DFT results

α-Ga2O3 (R-3c) doped with H on 2.08% of the O sites (1.3×10²¹ cm⁻³) (periodic array of neutral dopants, at the undoped r2SCAN lattice, no spin-orbit coupling) was studied in LAK on r2SCAN geometries (remark: not checked against measurements), where its spectral weight kept by the unfolded band (at the Fermi surface) equals 62 %, its share of the band on H (at the Fermi surface) equals 0.7 % and its share of the band on the replaced atom before doping (at the Fermi surface) equals 1.0 %.
Within ωB97M-V//ωB97X-D3(BJ), the gas-phase reaction Hf(CH3O)3Cp + Si(OH)2(OSiH3)2 → Hf(OSi(OH)(OSiH3)2)(CH3O)3 + CpH (second reactant: a molecular model of a geminal silanol; surface modeled: silica) (remark: not checked against measurements) is found to have a Gibbs energy of reaction at 100 °C and 1 bar of -16.7 kJ/mol, a Gibbs energy of reaction at 200 °C and 1 bar of -15.2 kJ/mol, a Gibbs energy of reaction at 300 °C and 1 bar of -13.5 kJ/mol and a Gibbs energy of reaction at 400 °C and 1 bar of -11.7 kJ/mol.